Task: estimate the PBEsol result for a 5-atom Au cluster on bare RuO2(110) (lowest flat-lying form) (remark: the slab's magnetism may be an artefact).
Answer: shortest Au-Au distance within the cluster 2.57 Å, shortest distance to a surface O atom 2.15 Å, net Bader charge on the cluster 0.74 e, net Hirshfeld spin moment on the cluster 0.0 μB and adhesion energy against the free cluster frozen in this shape (positive if bound) 5.50 eV